DFT results

According to HSE06 hybrid DFT, La on Hf's site next to interstitial Li in monoclinic HfO2 in P21/c (in its lowest form at each charge) (remark: the supercell may bias an open shell's anisotropy; not checked against measurements) has a CTL (+2/+1) referenced to the valence band edge, cell volume changed hydrostatically by -1.5% of 0.258 eV, a CTL (+2/+1) referenced to the valence band edge, cell volume changed hydrostatically by +1.5% of 0.078 eV, a CTL (+2/+1) referenced to the valence band edge, -2% in-plane biaxial strain on (001) of 0.179 eV, a CTL (+2/+1) referenced to the valence band edge, +2% in-plane biaxial strain on (001) of 0.180 eV, a Fermi level above E_V at which the stable charge state changes between +2 and +1, at -1% strain under uniaxial stress along [100] of 0.208 eV and a Fermi level above E_V at which the stable charge state changes between +2 and +1, at +1% strain under uniaxial stress along [100] of 0.115 eV.